- BaRh2In2 in #129: DFT-r2SCAN In 5p PDOS per atom integrated over occupied states 2.0, DOS-weighted average of E − EF over occupied In 5p states -2.54 eV
- AgGa6Al2 in P-6m2: DFT-r2SCAN Al 3p PDOS per atom integrated over occupied states 1.9, DOS-weighted average of E − EF over occupied Al 3p states -4.68 eV
- K3ScOs2O9 in #164: DFT-r2SCAN K 3p PDOS per atom integrated over occupied states 5.9, DOS-weighted average of E − EF over occupied K 3p states -12.65 eV, Sc 3d PDOS per atom integrated over occupied states 1.3, DOS-weighted average of E − EF over occupied Sc 3d states -4.03 eV, Os 5d PDOS per atom integrated over occupied states 5.1, DOS-weighted average of E − EF over occupied Os 5d states -5.57 eV
- Ba3In11 in Immm: DFT-r2SCAN Ba 5p PDOS per atom integrated over occupied states 5.9, DOS-weighted average of E − EF over occupied Ba 5p states -13.99 eV, In 5s PDOS per atom integrated over occupied states 1.2, DOS-weighted average of E − EF over occupied In 5s states -5.31 eV, In 5p PDOS per atom integrated over occupied states 2.2, DOS-weighted average of E − EF over occupied In 5p states -2.71 eV
- Tl2LaAcS4 in P2/m: r²SCAN+rVV10 Ac 6d PDOS per atom integrated over occupied states 1.8, Ac 5f PDOS per atom integrated over occupied states 0.5, barycentre of the filled part of the Ac 5f band referenced to the valence band edge Ev -3.04 eV, S 3p PDOS per atom integrated over occupied states 4.7, barycentre of the filled part of the S 3p band referenced to the valence band edge Ev -1.96 eV
- EuRh6Si4 in #187: DFT-r2SCAN Si 3p PDOS per atom integrated over occupied states 2.6, DOS-weighted average of E − EF over occupied Si 3p states -4.25 eV
- C16H13N3O4 in P-1: r²SCAN+rVV10 C 2p PDOS per atom integrated over occupied states 2.6, barycentre of the filled part of the C 2p band referenced to the valence band edge Ev -5.31 eV, H 1s PDOS per atom integrated over occupied states 0.6, barycentre of the filled part of the H 1s band referenced to the valence band edge Ev -5.90 eV, O 2p PDOS per atom integrated over occupied states 4.3, barycentre of the filled part of the O 2p band referenced to the valence band edge Ev -4.35 eV
- Cu3AsS in #11: DFT-r2SCAN Cu 3d PDOS per atom integrated over occupied states 9.7, DOS-weighted average of E − EF over occupied Cu 3d states -3.00 eV, As 4s PDOS per atom integrated over occupied states 1.7, DOS-weighted average of E − EF over occupied As 4s states -11.62 eV, As 4p PDOS per atom integrated over occupied states 4.1, DOS-weighted average of E − EF over occupied As 4p states -3.85 eV
- Ti2PdSi2 in #127: DFT-r2SCAN Ti 3d PDOS per atom integrated over occupied states 3.0, DOS-weighted average of E − EF over occupied Ti 3d states -2.07 eV, Pd 4d PDOS per atom integrated over occupied states 9.2, DOS-weighted average of E − EF over occupied Pd 4d states -4.30 eV, Si 3p PDOS per atom integrated over occupied states 3.0, DOS-weighted average of E − EF over occupied Si 3p states -4.04 eV
- Y2Rh2In3 in #12: DFT-r2SCAN In 5p PDOS per atom integrated over occupied states 2.2, DOS-weighted average of E − EF over occupied In 5p states -2.97 eV
- ZrTi2SnC in #123: DFT-r2SCAN Sn 5p PDOS per atom integrated over occupied states 3.1, DOS-weighted average of E − EF over occupied Sn 5p states -3.26 eV, C 2p PDOS per atom integrated over occupied states 3.4, DOS-weighted average of E − EF over occupied C 2p states -3.75 eV
- HfZr2Cu3Al3 in Amm2: DFT-r2SCAN Al 3p PDOS per atom integrated over occupied states 2.6, DOS-weighted average of E − EF over occupied Al 3p states -3.18 eV
- Mg2Ir5SnSi2 in #127: DFT-r2SCAN Ir 5d PDOS per atom integrated over occupied states 8.3, DOS-weighted average of E − EF over occupied Ir 5d states -3.05 eV, Sn 5s PDOS per atom integrated over occupied states 1.4, DOS-weighted average of E − EF over occupied Sn 5s states -8.71 eV, Sn 5p PDOS per atom integrated over occupied states 2.8, DOS-weighted average of E − EF over occupied Sn 5p states -4.41 eV
- Ca(BF4)2 in C2/m: DFT-r2SCAN B 2p PDOS per atom integrated over occupied states 0.8, barycentre of the filled part of the B 2p band referenced to the valence band edge Ev -4.34 eV, F 2p PDOS per atom integrated over occupied states 5.6, barycentre of the filled part of the F 2p band referenced to the valence band edge Ev -2.03 eV
- LaPd2AlSn in P4/nmm: DFT-r2SCAN La 5d PDOS per atom integrated over occupied states 2.0, DOS-weighted average of E − EF over occupied La 5d states -2.47 eV, La 4f PDOS per atom integrated over occupied states 0.2, DOS-weighted average of E − EF over occupied La 4f states -1.87 eV, Pd 4d PDOS per atom integrated over occupied states 9.3, DOS-weighted average of E − EF over occupied Pd 4d states -3.57 eV
- CaAcRhZn in Amm2: DFT-r2SCAN Ac 6d PDOS per atom integrated over occupied states 2.5, DOS-weighted average of E − EF over occupied Ac 6d states -2.03 eV, Ac 5f PDOS per atom integrated over occupied states 0.4, DOS-weighted average of E − EF over occupied Ac 5f states -1.72 eV, Rh 4d PDOS per atom integrated over occupied states 8.6, DOS-weighted average of E − EF over occupied Rh 4d states -2.13 eV